DFT results

According to dielectric-dependent range-separated hybrid r²SCAN, Cl on S's site in free-standing monolayer MoS2 (2H) under 2% biaxial compression has a favored charge state with the Fermi energy at the gap centre of 1 e, a highest thermodynamically stable charge state of 1 e and a minimum stable charge state of -1 e.
At the r²SCAN+rVV10 level, C on Sb's site in free-standing monolayer antimonene (buckled honeycomb) shows a favored charge state with the Fermi energy at the gap centre of 0.00 e.
At the rev-vdW-DF2 level, Al_Ga in free-standing monolayer GaTe shows a favored charge state with the Fermi energy at the gap centre of 0.00 e.
At the HSE06 level, Ag on W's site in free-standing monolayer 2H-WSe2 shows a favored charge state with the Fermi energy at the gap centre of 0.00 e, a highest thermodynamically stable charge state of 1 e and a minimum stable charge state of -1 e.
According to rev-vdW-DF2, scandium adatom on a free-standing trigonal-prismatic (2H) WS2 monolayer has a favored charge state with the Fermi energy at the gap centre of 1 e.
According to dielectric-dependent range-separated hybrid r²SCAN, P on As's site in free-standing monolayer arsenene (buckled honeycomb) has a favored charge state with the Fermi energy at the gap centre of 0.00 e and an only thermodynamically stable charge state of 0.00 e.
At the dielectric-dependent range-separated hybrid r²SCAN level, Sn adatom on freestanding monolayer 1T-SnSe2 shows a favored charge state with the Fermi energy at the gap centre of 1 e, a highest thermodynamically stable charge state of 2 e and a minimum stable charge state of 0.00 e.
According to HSE06, a vacancy of P beside a vacancy of P in the same plane in free-standing monolayer phosphorene has a favored charge state with the Fermi energy at the gap centre of 0.00 e and an only thermodynamically stable charge state of 0.00 e.